Simulation summary

gas-phase dissociative ionization e⁻ + InCl3(py) → InCl2(py)⁺ + Cl + 2 e⁻, py: pyridine by PBE0-D3(BJ)//ωB97X-D3(BJ) (remark: not checked against measurements) => thermochemical threshold E_th(0 K) 10.41 eV
yttrium-doped tetragonal ZrO2 (space group P42/nmc) with Y on 6.25% of its cation sites and compensating vacancies on 1.56% of its O sites, Zr30Y2O63 SQS supercell, one configuration, matched to the polar phase's (111) plane at -1% biaxial strain, own lowest-energy orientation by r2SCAN+rVV10 (remark: not checked against measurements) => shortest edge length of the pseudo-cubic unit cell 5.081 Å, intermediate pseudocubic lattice parameter 5.092 Å, longest pseudocubic lattice parameter 5.187 Å
interstitial H in amorphous In-Ga-Zn oxide (In:Ga:Zn = 3:2:1) by DD-PBE0 (remark: a learned potential made the glass; not checked against measurements; in r2SCAN it would probably ionise first at some sites) => standard deviation over sites of the lowest single-hop migration barrier for H moving between metal atoms, charge state -1 0.40 eV
HCO* decomposition to CO* + H* on the Si termination of C49-TiSi2(021) in the a < c < b cell setting by harmonic transition-state theory on rev-vdW-DF2 (remark: this method missed its lab check on barriers) => log10 k_fwd (s⁻¹) at 200 °C 4.9, log10 k_fwd (s⁻¹) at 300 °C 6.3, log10 k_fwd (s⁻¹) at 400 °C 7.3, common logarithm of the rate constant of the back reaction in s⁻¹ per site, at 300 °C and unit coverages 4.2
Si(100)-(2×1), with one H on each dimer atom, carrying the product of Si-H* + MoCl5 → Si-MoCl4* + HCl, reaction MoCl4* + H2 → MoHCl3* + HCl, in-plane cell area 1.18 nm² by optB88-vdW//r2SCAN+rVV10 (remark: not checked against measurements) => ΔE‡ (from the adsorbed state) 0.95 eV, TS energy relative to separated reactants 0.90 eV, energy of the adsorbed products relative to the separated reactants 0.80 eV, net reaction energy with reactants and products at infinite separation 1.05 eV, by-product desorption energy 0.25 eV
Ti2N [P42/mnm], interstitial H, most stable site, H next to 4 Ti by DFT (r2SCAN) => ħω_min of the three H normal modes (frozen host) 79 meV, second-lowest of the three local vibrational mode energies of H (host atoms fixed) 161 meV, highest vibrational mode energy ħω of H (host atoms fixed) 161 meV
hafnium oxide [Pca21, no. 29], Si_Hf-Si_Hf associate, lowest-energy configuration for each charge state by DFT (r2SCAN) (remark: not checked against measurements) => Ω_rel at q = 0 -8.4 Å^3, slope of the defect formation energy versus biaxial strain in the (001) plane (tensile positive) for charge state 0 -22 meV/%, strain derivative of the defect formation energy under uniaxial tension along [100], charge state 0 -124 meV/%
cadmium telluride [F-43m, no. 216], non-dissociated 60° dislocation, Burgers vector 1/2⟨110⟩, line along ⟨110⟩, glide plane (111), core structure: glide set, with a 5/7 ring and a single period, dipole array with cores 22 Å apart by DFT (r2SCAN) (remark: the same calculation in HSE06 missed its lab check) => highest occupied electronic state of the two cores, referenced to the bulk valence band edge (bulk E_g = 1.17 eV) 0.72 eV, E_LUMO − E_VBM(bulk), lowest over both cores (bulk E_g = 1.17 eV) 1.08 eV
Σ83 (119)[1-10] symmetric tilt grain boundary in diamond-cubic C by DFT-PBEsol (remark: from thin grains and few k-points, so it can be tenths of an eV off; a lower structure may exist) => calculated bandgap 4.12 eV
reaction TiHBr3* + H* → TiBr3* + H2* on Al-terminated γ-TiAl(110) by harmonic transition-state theory on RPBE//rev-vdW-DF2 (remark: may include the slab's own magnetism; the saddle is only one stage's, and another may be higher; a lower path, on which other bonds change too, may exist; DFT didn't follow the whole path) => common logarithm of the rate constant of the back reaction in s⁻¹ per site, at 300 °C and unit coverages 4.2
clean (100) surface of tungsten, one impact of a neutral 15 eV He atom, incident along the normal, on a line that passes 0.46 Å from W at the top and 1.80 Å from W 1.5 Å below the top, slab at 0 K by r2SCAN molecular dynamics (remark: not checked against measurements; one trajectory, not a mean) => N_broken (slab bonds, final) 0.00
rutile magnesium fluoride [P42/mnm, no. 136], Ga_Mg, Δμ_i = 0 for all elements, relative to the elemental phases by r2SCAN with HSE06 band edges (remark: not checked against measurements) => formation energy with the Fermi level at midgap 3.34 eV, most stable charge state with the Fermi level at midgap 1 e